Q: What does r2SCAN give for BeCd2S2Se in Imm2?
A: The calculated min. direct gap is 1.728 eV.

Q: What does MACE-MPA-0 (machine-learned potential) give for CsHI2 in I4/mcm?
A: The elastic modulus C44 is 4.74 GPa, the polycrystalline Poisson's ratio ν (Hill average) is 0.259, the polycrystalline P-wave velocity is 2.088 km/s, the speed of sound (shear waves, polycrystal) is 1.191 km/s and the ΘD (elastic) is 111.4 K.

Q: What does PBEsol give for PbMg3SSe3 in Pmm2?
A: The volume per atom is 27.7 Å^3/atom.

Q: What does HSE06 give for CuPbAsO4 in P-1 (+0.75% (001) biaxial strain) (remark: doubtful: a label or description may not fit the structure that was computed)?
A: The calculated energy gap is 3.28 eV.

Task: estimate the r2SCAN result for CuBiHfS4 in Imma (remark: without LO-TO splitting).
Answer: highest Γ-point phonon frequency 342 cm-1

Q: What does r2SCAN+rVV10 give for Hg2MgSe2Te in Immm?
A: The volume per atom is 24.1 Å^3/atom.

Task: estimate the HSEsol result for Fe2NiGa in F-43m.
Answer: calculated energy gap 0.00 eV

Task: estimate the PBEsol result for ScYN2 in P4/nmm.
Answer: elastic modulus C44 137.7 GPa, polycrystalline Poisson's ratio ν (Hill average) 0.198, polycrystalline P-wave velocity 8.386 km/s, speed of sound (shear waves, polycrystal) 5.146 km/s and ΘD (elastic) 722.1 K

Task: estimate the AM05 result for AgInSn in Ima2.
Answer: D(E) averaged from about 0.2 eV below to about 0.2 eV above EF 0.397 states/eV per atom

Q: What does PBEsol give for CrB-type ScSi?
A: The D(E) averaged from about 0.2 eV below to about 0.2 eV above EF is 0.523 states/eV per atom and the mean magnitude of the group velocity on the Fermi surface is 4.280 10⁵ m/s.

Q: What does r2SCAN give for Cd4Al2PNO4 in Cm (remark: doubtful)?
A: The static k value is 11.6.

Q: What does r2SCAN give for Cu3In in Pm-3m (on the lattice of Cu3Al)?
A: The electron-phonon coupling parameter is 0.225 and the mean free path le of conduction electrons at room temperature is 23.30 nm.